crystal  space group  case  theory  remark  electron band mass [m_0]
monoclinic ordered Hf0.8Zr0.2Se2  C2/m, monoclinic  -  r²SCAN+D3(BJ)  doubtful  0.52
monoclinic ordered Ta0.5Nb0.5VSe5  Cm, monoclinic  -  DFT-LDA  doubtful: the gap is so narrow that the bands may be inverted  1.52
tetragonal Al3As2P  I-4m2, tetragonal  -  DFT-LDA  doubtful  0.33
ZnSiN2  P3m1  -  PW91  -  0.24
YAl4N5  I4/m  -  DFT (PBEsol)  -  0.39
rhombohedral ordered AlP0.4As0.6  R3m, rhombohedral  -  r2SCAN meta-GGA  -  0.33
trigonal Cd6HgMg5S6Te6  P31m, trigonal  -  r2SCAN meta-GGA  -  0.20
monoclinic ordered In0.2Ga0.4Al0.4As  Cm, monoclinic  -  DFT-LDA  -  0.05
monoclinic SSb2SeTe  Pm, monoclinic  -  r²SCAN+D4  -  0.44
rhombohedral AlLaO3  -  -  DFT (PBEsol)  -  0.79
rhombohedral ordered Zn0.5Cd0.5SnO3  R3, rhombohedral  -  r2SCAN meta-GGA  -  0.21
trigonal MgNb2O9PbSr2  P-3m1, trigonal  -  r²SCAN+rVV10  doubtful  0.76
SnPbGe6S3Se5  -  sheet  DFT (PBE)  -  0.26
ZnHgS2  Cm  -  DFT (PBE)  -  0.08
As2Te3  C2/m  sheet, 3 layers  PBEsol+D3  -  0.07
rhombohedral AlGa2O6Sc  R3, rhombohedral  -  PBE+rVV10L  -  0.35
monoclinic ordered W0.5Mo0.5SSe  Cm, monoclinic  two-dimensional (2D) nanosheet, 5 layers  r²SCAN+D3(BJ)  doubtful  0.50
r-BN  R3m  -  LDA (VWN)  -  0.50
monoclinic AlGa2InN6Sc2  C2, monoclinic  -  DFT-LDA  doubtful  0.76
orthorhombic BiNbO12Pb4Sc2  Pmm2, orthorhombic  -  r2SCAN meta-GGA  -  0.52
rhombohedral ordered In0.5Ga0.5S  R3m, rhombohedral  two-dimensional (2D) nanosheet, 1 layer  DFT-LDA  -  0.20
S  P3221  -  revPBE+D3(BJ)  -  1.16
monoclinic ordered MgSe0.25S0.25Te0.5  Pm, monoclinic  -  rSCAN  -  0.23
Sb2SeS2  Pnma  -  PBE+D3(BJ)  -  0.38